r²SCAN gives InCo2Y6 (Immm) an E_form of -0.2 eV/atom. r²SCAN gives Al2Zn2S5 (C2) a compression modulus of 50 GPa.